{"compound": "first transition state in the aqueous oxidation of the Si-Ge bond of Si(GeH₃)(OH)₂-GeH₃ (a cluster model of SiGe) by HO₂⁻", "system": "1 further explicit water, etchant at 1 mol/L, multistep oxidation; at this point: Si-O forms", "method": "ωB97M-V/SMD//B3LYP-D4", "Wiberg bond order between the central Si and the leaving Ge": 0.87, "IAO atomic charge at the Si centre [e]": 1.20, "IAO partial charge of the leaving germanium atom [e]": 0.13, "Wiberg index of the developing Si···O bond": 0.20}
{"compound": "[WOCl₂(OH)(H₂O)₂](aq) + e⁻ ⇌ [WCl₂(OH)₃(H₂O)]⁻(aq)", "method": "r²SCAN-D4/SMD//B3LYP-D4 with 12 explicit outer waters", "remark": "the method's mean absolute error on like measurements is 0.30 V", "standard reduction potential E° versus the standard hydrogen electrode [V]": -0.96}
{"compound": "rhombohedral LaAlO₃", "system": "interstitial He, in the lowest-energy configuration along its migration path", "method": "HSE06 hybrid DFT", "remark": "rough, as the host's stress is far from linear; depends on the cell's size; not checked against measurements", "minimum principal component of the elastic dipole tensor for q = 0 (positive = expansive) [eV]": 0.6, "median of the three elastic dipole tensor eigenvalues for the defect with charge 0 (positive when the crystal tends to expand) [eV]": 8.7, "highest principal component of the elastic dipole tensor, P_max (charge state 0, positive for expansion of the host) [eV]": 13.1}
{"compound": "wurtzite GaN", "space_group": "P63mc", "system": "Ca on Ga's site next to interstitial F, in its lowest form at each charge", "method": "DD-r²SCAN", "remark": "not checked against measurements", "V_rel (q = -2, EF = VBM) [Å^3]": 19.0, "relaxation volume ΔV_rel of the -2 charge state, Fermi energy at the conduction band edge [Å^3]": 7.0, "linear strain dependence of the formation energy under in-plane biaxial tension on (001), defect charge -2, Fermi level pinned at the valence band edge [meV/%]": -364, "minimum ∂E_form/∂ε over orientations, uniaxial tension along [100] with lateral relaxation, charge state -2, Fermi level at Ev [meV/%]": -132, "strain coefficient of the formation energy (tension positive) for uniaxial loading along [100] with free lateral relaxation, most positive over orientations, charge -2, Fermi level at EV [meV/%]": -104}
{"compound": "step HCOOH* + O* → HCOO* + OH* on Ru(0001) with a preadsorbed O coverage of 5.9 nm⁻²", "system": "1.02 nm² surface supercell", "method": "r²SCAN+rVV10//rev-vdW-DF2", "remark": "not checked against measurements", "energy of reaction with all species adsorbed separately [eV]": -0.31}
{"compound": "hexagonal wurtzite Al₀.₆₇Sc₀.₃₃N(0001) slab between the Ti-terminated (111) surfaces of two TiN electrodes shorted together", "system": "8 cation planes thick, ordered alloy with zigzag chains of the rarer cation, rock-salt TiN strained to fit the film, single domain, with In in place of all the outermost cations at its top interface, at the top electrode", "method": "LDA on r²SCAN+rVV10 geometries", "remark": "the same calculation in r2SCAN+rVV10 missed its lab check; the electrode is strained by up to 5.6%; an interface reacted; includes any change in the interface's bonding", "change in electron Schottky barrier height on polarization reversal (P away from minus toward the electrode) [eV]": 0.74}
{"compound": "Si(100)-(2×1), with one Cl on each dimer atom", "system": "O atom (in C4H11O3P; bonded to P, and to Si of the surface) of reacted BuPO3H2 (bonded to the surface, from which Cl came loose), coverage 0.42 per nm²", "method": "HSE06 ΔSCF on r²SCAN+rVV10 geometries", "remark": "its lab check passed, but had no case like this; other products may be lower", "O 1s core ionization energy (relative to the vacuum level of the surface with no adsorbate, calibrated using one experimental peak) [eV]": 538.54}
{"compound": "baddeleyite-type HfO₂", "system": "Ir substitutional on Hf, charge -2, spin 1/2, about C1 symmetry, nucleus: Ir with 4 O at 1.93 to 2.08 Å and 1 Hf at 2.85 Å, part of the defect and with the most spin", "method": "PBEsol on HSE06 geometries", "remark": "transition-metal guests' couplings missed their lab check; this charge is never the stable one; the orbital term is left out, and may be large; the isotropic part lacks core polarization", "anisotropic ¹⁹³Ir hyperfine constant b (A∥ = a + 2b) [MHz]": -22.9}
{"compound": "phosphorus vacancy near the interface of Al₂O₃ with the In-terminated (001) surface of InP", "system": "7.9 Å into the InP from interface 2, the lower cation-terminated (001) face of InP against Al2O3, at a site bonded to 4 In", "method": "HSE06 hybrid DFT", "remark": "one site in one model", "net spin moment of the cell at charge +1 [μB]": 0.00, "shortest In–In internuclear distance across the vacancy with defect charge q = +1 [angstrom]": 3.25}
{"compound": "GeO2 on Ge(110)", "system": "Ge dangling bond (backed by three Ge) (charge -1; 0.5 Å into the Ge from the interface; nearest its centre are Ge at 0.0 Å, Ge at 2.5 Å and Ge at 2.5 Å) in a stack", "method": "PBEsol on HSE06 geometries", "remark": "atoms' shifts narrowly missed their lab check; one small model of the interface", "initial-state Ge 2p BE shift due to the defect for the atom with the lower of 2 distinct values 3.9 Å from its center [eV]": -0.33, "defect-induced ΔEB(Ge 2p) (initial state, one atom 3.9 Å from the defect center, higher of 2 distinct values there) [eV]": -0.27, "defect-induced O 1s core-level binding-energy shift without final-state effects, for an individual atom 4.0 Å from the defect centre [eV]": -0.25, "defect-induced Ge 2p core-level binding-energy shift without final-state effects, for an individual atom 4.0 Å from the defect centre [eV]": -0.31, "defect-induced Ge 2p core-level binding-energy shift without final-state effects, for an individual atom 4.1 Å from the defect centre [eV]": -0.26, "defect-induced O 1s core-level binding-energy shift without final-state effects, for an individual atom 4.1 Å from the defect centre [eV]": -0.21}
{"compound": "Al₇BN₈", "space_group": "Cm", "system": "Pb substitutional on B, atomically ordered alloy", "method": "r2SCAN meta-GGA", "Bader charge of the Pb atom in charge state +1 [e]": 1.62, "Bader charge of the Pb atom in charge state 0 [e]": 1.27, "Bader charge of the Pb atom in charge state -1 [e]": 1.00}
{"compound": "the gas-phase oxidative addition Rh(C2H4)2(acac) + N2H4 → Rh(C2H4)2(acac)(NH2)2", "system": "acac: acetylacetonate", "method": "transition-state theory with Eckart tunneling on r²SCAN-D4//ωB97X-D3(BJ)", "remark": "the same calculation in ωB97M-V missed its lab check on rates; spin-contaminated; may be far slower at low pressure", "log10 k_HPL at 100 °C (k in cm³/molecule/s)": -35.8, "log10 k_HPL at 200 °C (k in cm³/molecule/s)": -31.2, "log10 k_HPL at 300 °C (k in cm³/molecule/s)": -28.2, "log10 k_HPL at 400 °C (k in cm³/molecule/s)": -26.0}
{"compound": "surface reaction CH₃CH₂I_ads → CH₂CH₂I_ads + H_ads on Mo(110) with 1.8 × 10¹⁴ cm⁻² of preadsorbed CH₂CHCHCH₂", "system": "1.12 nm² surface supercell", "method": "harmonic transition-state theory on optB88-vdW//rev-vdW-DF2", "remark": "the same calculation in rev-vdW-DF2 missed its lab check on clean surfaces' barriers; the layer has a lower arrangement that the search missed; the saddle is mainly another motion than the bond's breaking; further bonds break past the saddle", "log₁₀ of the forward rate constant kf (s⁻¹) at 200 °C": 11.9, "log₁₀ of the forward rate constant kf (s⁻¹) at 300 °C": 12.1, "log₁₀ of the forward rate constant kf (s⁻¹) at 400 °C": 12.3}
{"compound": "amorphous In-Ga-Zn oxide (In:Ga:Zn = 1:4:1)", "system": "Ga atom (bonded to 6 O; 4.00 Å from the defect) at an O vacancy (charge +2; the missing O was bonded to 3 Ga; nearest metals Ga at 2.4 Å, Ga at 2.7 Å, Ga at 2.9 Å, Ga at 3.3 Å and Ga at 3.5 Å)", "method": "r2SCAN meta-GGA", "remark": "not checked against measurements; a learned potential made the glass; without the cell's charged background, about 0.2 eV higher per unit of positive charge; with the core hole its sign may differ", "Ga 1s binding energy shift in the initial-state approximation, relative to the Ga mean in the pristine film [eV]": 0.18, "Ga 1s BE shift (initial state only, same atom, defective minus pristine) [eV]": 0.23}
{"compound": "amorphous InGaZnO₄", "system": "In atom (neighbours O at 2.12, 2.13, 2.14, 2.16, 2.19 and 2.24 Å; nearest metal Zn at 3.05 Å; 2.8 Å from the defect) at interstitial H (charge +1; as a hydroxyl; nearest metals Ga at 2.3 Å, In at 2.5 Å, Zn at 2.5 Å, In at 2.8 Å and In at 3.4 Å)", "method": "r²SCAN ΔSCF", "remark": "not checked against measurements; a learned potential made the glass; includes a lasting rearrangement of the glass; without the cell's charged background, about 0.2 eV higher per unit of positive charge", "In 3d binding energy relative to the average for indium in the defect-free film [eV]": -0.62}
{"compound": "the product complex of the gas-phase protolysis Ti(N(CH3)2)4 + HI → Ti(N(CH3)2)3I + HN(CH3)2", "system": "singlet", "method": "ωB97M-V//ωB97X-D3(BJ)", "remark": "not checked against measurements", "H − H(separated reactants) at 298 K [kJ/mol]": -134.2}